Q: What does r²SCAN give for Ba2ScO3F (space group I4mm)?
A: The energy spacing of the two uppermost valence bands is 0.31 eV.

Q: What does r2SCAN+rVV10 give for CsLaSiSe4 (space group P21)?
A: The energy spacing of the two uppermost valence bands is 0.05 eV.

Task: estimate the r2SCAN+U result for SmCoO3 (space group Pnma, No. 62).
Answer: energy spacing of the two uppermost valence bands 0.00 eV

Q: What does r²SCAN give for RbUTaO6 (space group Imma, No. 74)?
A: The energy spacing of the two uppermost valence bands is 0.00 eV.

Q: What does r2SCAN+rVV10 give for C6H8BrN (space group Pnma)?
A: The energy spacing of the two uppermost valence bands is 0.00 eV.

Task: estimate the r²SCAN result for Ca5NbN5 (space group Pbcm).
Answer: energy spacing of the two uppermost valence bands 0.00 eV

Task: estimate the r²SCAN result for KVO2(SeO4)·3H2O (space group P21).
Answer: energy spacing of the two uppermost valence bands 0.00 eV

Task: estimate the r²SCAN result for SrCaYBiO6 (space group P-1, No. 2).
Answer: energy spacing of the two uppermost valence bands 0.01 eV

Q: What does r2SCAN+rVV10 give for C12H14Br2N2Zn (space group C2/c, No. 15)?
A: The energy spacing of the two uppermost valence bands is 0.00 eV.

Q: What does r²SCAN give for Zn2InSbO6 (space group R3, No. 146)?
A: The energy spacing of the two uppermost valence bands is 0.00 eV.

Task: estimate the r²SCAN result for Li8ThSe6 (space group R-3).
Answer: energy spacing of the two uppermost valence bands 0.00 eV

Q: What does r2SCAN+rVV10 give for CaMg2BiAs (space group P3m1)?
A: The energy spacing of the two uppermost valence bands is 0.00 eV.

Task: estimate the r²SCAN result for Cs2MgF4 (space group I4/mmm, No. 139).
Answer: energy spacing of the two uppermost valence bands 0.00 eV

Q: What does r2SCAN+rVV10 give for C16H18RuS2 (space group P-1, No. 2)?
A: The energy spacing of the two uppermost valence bands is 0.17 eV.

Task: estimate the r2SCAN+rVV10 result for Rb10Se4S (space group I4/m, No. 87).
Answer: energy spacing of the two uppermost valence bands 0.00 eV

Q: What does r²SCAN give for Rb2PbHf3O8 (space group R3m, No. 160)?
A: The energy spacing of the two uppermost valence bands is 0.16 eV.

Q: What does r²SCAN give for Al2GeS4 (space group Cccm)?
A: The energy spacing of the two uppermost valence bands is 0.08 eV.

Task: estimate the r²SCAN result for K5Na(S2O6)2Cl2 (space group P4/mnc, No. 128).
Answer: energy spacing of the two uppermost valence bands 0.00 eV

Q: What does r²SCAN give for Na2SnH2F8 (space group C2/m, No. 12)?
A: The energy spacing of the two uppermost valence bands is 0.17 eV.

Task: estimate the r²SCAN result for Pb8Cd(BO3)6 (space group R-3, No. 148).
Answer: energy spacing of the two uppermost valence bands 0.01 eV

Task: estimate the r²SCAN result for K4BeO3 (space group P-1, No. 2).
Answer: energy spacing of the two uppermost valence bands 0.01 eV

Q: What does r²SCAN give for Sr2Al6O11 (space group Pnnm, No. 58)?
A: The energy spacing of the two uppermost valence bands is 0.00 eV.

Task: estimate the r²SCAN result for Cu3VTe3Se (space group R3m, No. 160).
Answer: energy spacing of the two uppermost valence bands 0.13 eV

Q: What does r²SCAN give for BaZn2(PO4)2 (space group P2_1/c, No. 14)?
A: The energy spacing of the two uppermost valence bands is 0.00 eV.